Calculated properties

Q: What does WC give for ZrWSi (Ima2)?
A: The enthalpy of formation is -0.45 eV/atom.

Q: What does mBEEF give for tetragonal Ti5WAu2 (P-4m2, tetragonal)?
A: The enthalpy of formation is -0.39 eV/atom.

Q: What does SCAN+rVV10 give for MnAu2Ga (Fm-3m) (remark: doubtful: it includes the strain energy of another functional's geometry)?
A: The enthalpy of formation is -0.29 eV/atom.

Q: What does GGA-PBEsol give for cubic Ba2FeInO6 (Fm-3m, cubic) (remark: not the ground state)?
A: The enthalpy of formation is -2.03 eV/atom.

Task: estimate the PET-MAD-S 1.6 (machine-learned potential) result for rhombohedral CaZnAsH (R-3m, rhombohedral).
Answer: enthalpy of formation -0.80 eV/atom

Q: What does LDA give for MgCd4Se2Te3 (I-4m2) (remark: doubtful: it includes the strain energy of another functional's geometry)?
A: The enthalpy of formation is -0.55 eV/atom.

Task: estimate the r²SCAN result for monoclinic AcLaTl2Se4 (P2/m, monoclinic).
Answer: enthalpy of formation -1.66 eV/atom

Task: estimate the HSE06 result for AuGaSn (F-43m) (remark: doubtful: it includes the strain energy of another functional's geometry).
Answer: enthalpy of formation -0.13 eV/atom

Q: What does MACE-MPA-0 (machine-learned potential) give for orthorhombic MgGeZn2S4 (Pmm2, orthorhombic)?
A: The enthalpy of formation is -0.68 eV/atom.

Q: What does HSE06 give for trigonal Ge3C (P-3m1, trigonal)?
A: The enthalpy of formation is 0.62 eV/atom.

Task: estimate the GGA-PBEsol result for orthorhombic BaCu2In (Pmma, orthorhombic).
Answer: enthalpy of formation -0.15 eV/atom

Task: estimate the HSE06 result for orthorhombic ordered ZrTe0.5S0.5 (Pmc2_1, orthorhombic).
Answer: enthalpy of formation -1.27 eV/atom

Task: estimate the SCAN result for orthorhombic AgScZr2 (Pmm2, orthorhombic) (remark: doubtful: it includes the strain energy of another functional's geometry).
Answer: enthalpy of formation -0.13 eV/atom

Q: What does r²SCAN+rVV10 give for Cd2Zn3SeTe4 (R3m) (remark: doubtful: it includes the strain energy of another functional's geometry)?
A: The enthalpy of formation is -0.55 eV/atom.

Q: What does PET-OMat-S+D3(BJ) (machine-learned potential) give for triclinic ordered NI0.25Br0.75Cl (P-1, triclinic)?
A: The enthalpy of formation is -0.36 eV/atom.

Q: What does GGA-PBEsol give for tetragonal Ga3BN2P2 (P-4m2, tetragonal)?
A: The enthalpy of formation is -0.34 eV/atom.